Computed values

Crystal & Space group & Theory & Frequency of the lowest Γ-point optical mode (negative values denote imaginary frequencies) [1/cm] \\
\hline
Ca3As2P & P-62m & PBEsol & 93.42 \\